Computed values

## Hf2Au2CuZnAl2 [P-4m2, tetragonal]
HSE06 hybrid DFT results
average DOS within approximately ±0.2 eV of the Fermi level: 0.290 states/eV per atom

## Ti4PdHg [P4/mmm]
WC results
average DOS within approximately ±0.2 eV of the Fermi level: 0.813 states/eV per atom

## RbTcF6 [Fm-3m, cubic], +1% biaxial strain in the (110) plane
r2SCAN meta-GGA results
remark: doubtful: the average over energy may be far from the value at the Fermi level itself, and can even change the other way
average DOS within approximately ±0.2 eV of the Fermi level: 2.079 states/eV per atom

## Ti3Ir2Pd [P4/mmm, tetragonal]
vdW-DF-cx results
average DOS within approximately ±0.2 eV of the Fermi level: 1.135 states/eV per atom

## Au3Zn [Cmmm, orthorhombic]
MS-PBEl results
average DOS within approximately ±0.2 eV of the Fermi level: 0.291 states/eV per atom
average band velocity magnitude at E_F: 9.351 10⁵ m/s

## PtPdTe3S [P3m1]
DFT-LDA results
average DOS within approximately ±0.2 eV of the Fermi level: 0.542 states/eV per atom

## WNi8 [I4/mmm, tetragonal]
HSE06 hybrid DFT results
average DOS within approximately ±0.2 eV of the Fermi level: 0.553 states/eV per atom

## TiRhAs [P-62m, hexagonal]
DFT-LDA results
average DOS within approximately ±0.2 eV of the Fermi level: 0.629 states/eV per atom

## Ni2CuAl [I4/mmm], +0.5% biaxial strain in the (001) plane
mBEEF results
average DOS within approximately ±0.2 eV of the Fermi level: 0.300 states/eV per atom
average band velocity magnitude at E_F: 7.195 10⁵ m/s
strain energy per atom: 0.362 meV/atom
average in-plane stress (tensile positive): 0.882 GPa

## RuNi8 [I4/mmm, tetragonal]
PBEsol+SOC results
average DOS within approximately ±0.2 eV of the Fermi level: 1.471 states/eV per atom
largest atomic spin magnetic moment: 1.040 μB
largest orbital moment magnitude on any atom: 0.041 μB

## ZrTiCo2Cu2In2 [P-4m2, tetragonal], -1.6% biaxial strain in the (110) plane
DFT (PBEsol) results
average DOS within approximately ±0.2 eV of the Fermi level: 0.918 states/eV per atom
strain energy per atom: 3.857 meV/atom
average in-plane stress (tensile positive): -2.462 GPa

## Hf3C2F [P-3m1, trigonal]
r2SCAN+D3(BJ)-ATM results
average DOS within approximately ±0.2 eV of the Fermi level: 0.289 states/eV per atom

## CuAl5 [C2/m]
mBEEF results
average DOS within approximately ±0.2 eV of the Fermi level: 0.353 states/eV per atom

## HfRuCuSi2 [I-4m2, tetragonal], +2.25% biaxial strain in the (001) plane
HSE06 hybrid DFT results
average DOS within approximately ±0.2 eV of the Fermi level: 0.508 states/eV per atom
strain energy per atom: 11.40 meV/atom
average in-plane stress (tensile positive): 5.350 GPa

## CuSnAsTe [R3m]
DFT-LDA results
average DOS within approximately ±0.2 eV of the Fermi level: 0.195 states/eV per atom
average band velocity magnitude at E_F: 4.887 10⁵ m/s

## Mo4InC2As [P-6m2]
r2SCAN-L results
average DOS within approximately ±0.2 eV of the Fermi level: 0.625 states/eV per atom

## Al5N2Sb3 [Imm2, orthorhombic]
BEEF-vdW results
average DOS within approximately ±0.2 eV of the Fermi level: 0.232 states/eV per atom

## ZrIrCoAl [F-43m, cubic], +1.2% biaxial strain in the (001) plane
r2SCAN meta-GGA results
average DOS within approximately ±0.2 eV of the Fermi level: 0.266 states/eV per atom
average band velocity magnitude at E_F: 4.793 10⁵ m/s
electron spin polarization in an energy window around E_F: 99.80 %
largest atomic spin magnetic moment: 1.336 μB
strain energy per atom: 3.724 meV/atom
average in-plane stress (tensile positive): 3.187 GPa

## InGa3AsSb3 [Cm, monoclinic], at 1.5 GPa
vdW-DF-cx results
average DOS within approximately ±0.2 eV of the Fermi level: 0.396 states/eV per atom

## Rh7Al [Fm-3m, cubic]
HSE06 hybrid DFT results
average DOS within approximately ±0.2 eV of the Fermi level: 0.809 states/eV per atom

## AlRuAs [P4/nmm, tetragonal]
DFT (PBEsol) results
average DOS within approximately ±0.2 eV of the Fermi level: 0.284 states/eV per atom
Hill-averaged shear modulus G_H: 67.68 GPa
Hill-averaged Young's modulus: 176.1 GPa
second-order elastic constant C11: 241.9 GPa
second-order elastic constant C12: 110.6 GPa
second-order elastic constant C13: 78.74 GPa

## CaLaAg2As2 [P-3m1], on the lattice of CaLaPd2As2
r2SCAN+SOC results
average DOS within approximately ±0.2 eV of the Fermi level: 0.312 states/eV per atom

## Nb4Ti3Mo2 [P-3m1, trigonal]
HISS+SOC results
average DOS within approximately ±0.2 eV of the Fermi level: 0.980 states/eV per atom

## CsCl-type IrAl, +2.25% biaxial strain in the (110) plane
HSE06 hybrid DFT results
average DOS within approximately ±0.2 eV of the Fermi level: 0.176 states/eV per atom
average band velocity magnitude at E_F: 4.178 10⁵ m/s
strain energy per atom: 19.27 meV/atom
average in-plane stress (tensile positive): 9.757 GPa